First-principles data

G0W0@ωB97X-D3(BJ)//ωB97X-D3(BJ) gives gaseous Ta(NtBu)(NH2) (name: amido(tert-butylimido)tantalum) (remark: not checked against measurements) a binding energy of occupied level 13 counted down from the HOMO, degenerate levels counted once of 22.2 eV, a binding energy of occupied level 14 counted down from the HOMO, degenerate levels counted once of 22.6 eV, a binding energy of occupied level 15 counted down from the HOMO, degenerate levels counted once of 26.2 eV and a binding energy of occupied level 16 counted down from the HOMO, degenerate levels counted once of 26.5 eV.